Cr1 Nb5 O6 (space group #123) by r²SCAN -> largest atomic magnetic moment 2.21 μB, saturation magnetic polarisation J_s 0.00 T, absolute spin polarisation at the Fermi level 0.00 %, energy gain of the FM state over the most stable alternative spin configuration -7.1 meV per magnetic atom
Co1 Ni2 P1 (space group #62) by r2SCAN+rVV10 -> largest atomic magnetic moment 1.51 μB, saturation magnetic polarisation J_s 0.46 T, absolute spin polarisation at the Fermi level 1 %, energy gain of the FM state over the most stable alternative spin configuration 7 meV per magnetic atom
CaMoO3 (space group Imma) by r2SCAN+rVV10 -> largest atomic magnetic moment 0.85 μB, saturation magnetic polarisation J_s 0.00 T, absolute spin polarisation at the Fermi level 0.00 %, energy gain of the FM state over the most stable alternative spin configuration -103.9 meV per magnetic atom
N3 Sc2 V1 (space group #71) by r²SCAN -> largest atomic magnetic moment 1.27 μB, saturation magnetic polarisation J_s 0.00 T, absolute spin polarisation at the Fermi level 0.00 %, energy gain of the FM state over the most stable alternative spin configuration -107.7 meV per magnetic atom
Fe5 Mn4 (space group #139) by r²SCAN -> largest atomic magnetic moment 3.41 μB, saturation magnetic polarisation J_s 1.33 T, absolute spin polarisation at the Fermi level 28 %, energy gain of the FM state over the most stable alternative spin configuration -91 meV per magnetic atom
Fe1 O5 Ru1 Sc1 (space group #12) by r2SCAN+U -> largest atomic magnetic moment 3.78 μB, saturation magnetic polarisation J_s 0.00 T, absolute spin polarisation at the Fermi level 0.00 %, energy gain of the FM state over the most stable alternative spin configuration -52 meV per magnetic atom
IrWO5 (space group Pmmm) by r2SCAN+rVV10 (remark: the magnetic order is undecided) -> largest atomic magnetic moment 0.13 μB, saturation magnetic polarisation J_s 0.04 T, absolute spin polarisation at the Fermi level 5 %, energy gain of the FM state over the most stable alternative spin configuration -3 meV per magnetic atom
CaLaNi10 (space group P6/mmm) by r²SCAN -> largest atomic magnetic moment 0.57 μB, saturation magnetic polarisation J_s 0.31 T, absolute spin polarisation at the Fermi level 62 %, energy gain of the FM state over the most stable alternative spin configuration 12 meV per magnetic atom
Sr2CoPd6 (space group Fm-3m) by r²SCAN (remark: the magnetic order is undecided) -> largest atomic magnetic moment 2.35 μB, saturation magnetic polarisation J_s 0.00 T, absolute spin polarisation at the Fermi level 0.00 %, energy gain of the FM state over the most stable alternative spin configuration -2 meV per magnetic atom
CuCrSnSe4 (space group Imma) by r²SCAN -> largest atomic magnetic moment 2.91 μB, saturation magnetic polarisation J_s 0.00 T, energy gain of the FM state over the most stable alternative spin configuration -16 meV per magnetic atom
FeBi (space group P63/mmc) by r2SCAN+rVV10 (remark: the magnetic order is undecided) -> largest atomic magnetic moment 2.82 μB, saturation magnetic polarisation J_s 0.74 T, absolute spin polarisation at the Fermi level 24 %
P3 Sc2 Y2 Zr1 (space group #11) by r2SCAN+rVV10 -> largest atomic magnetic moment 0.29 μB, saturation magnetic polarisation J_s 0.00 T, absolute spin polarisation at the Fermi level 0.00 %, energy gain of the FM state over the most stable alternative spin configuration -26 meV per magnetic atom
C1 Co8 F9 Mg4 N1 O40 Si16 (space group #1) by r2SCAN+U+rVV10 (remark: the magnetic order is undecided) -> largest atomic magnetic moment 2.63 μB, saturation magnetic polarisation J_s 0.30 T, energy gain of the FM state over the most stable alternative spin configuration 0.0 meV per magnetic atom
As5 Cr3 Eu1 Ti1 (space group #186) by r²SCAN (remark: the magnetic order is undecided) -> largest atomic magnetic moment 6.69 μB, saturation magnetic polarisation J_s 0.56 T, absolute spin polarisation at the Fermi level 22 %, energy gain of the FM state over the most stable alternative spin configuration -37 meV per magnetic atom
Mn3 S1 Se2 (space group #9) by r2SCAN+rVV10 -> largest atomic magnetic moment 4.14 μB, saturation magnetic polarisation J_s 0.00 T, energy gain of the FM state over the most stable alternative spin configuration -166 meV per magnetic atom
Cu12 Se16 V4 Zr1 (space group #217) by r²SCAN -> largest atomic magnetic moment 1.09 μB, saturation magnetic polarisation J_s 0.06 T, absolute spin polarisation at the Fermi level 100 %, energy gain of the FM state over the most stable alternative spin configuration 13 meV per magnetic atom